Simulation summary

At the GGA-PBEsol level, TiHfO$_{4}$ (Pc, #7) shows a mean bond length between the Ti site and its 7 nearest neighbours of 2.118 Å.
At the GGA-PBEsol level, baddeleyite-type TiO$_{2}$ (P2$_{1}$/c, #14) shows a mean bond length between the Ti site and its 7 nearest neighbours of 2.017 Å.
According to GGA-PBE, NiCoTiY (Pmc2$_{1}$, #26) (on the lattice of YScCoNi) (remark: doubtful: the result may have an error that comes from the set-up or the analysis) has a mean bond length between the Ti site and its 7 nearest neighbours of 2.729 Å.
According to GGA-PBE, TiWO4 (Pc) has a mean bond length between the Ti site and its 7 nearest neighbours of 2.076 Å.
According to GGA-PBE, ZrTi3O8 (P2) has a mean bond length between the Ti site and its 7 nearest neighbours of 2.167 Å.
According to GGA-PBEsol, NbTiO$_{4}$ (P2$_{1}$, #4) has a mean bond length between the Ti site and its 7 nearest neighbours of 2.046 Å.